Simulation summary

Crystal  Space group  Case  Theory  Displacement of Y from the lattice site in charge state +1 [Å]
rutile tin(IV) oxide  P4_2/mnm  Y substitutional on Sn (YSn)  DD-RSH-CAM  0.33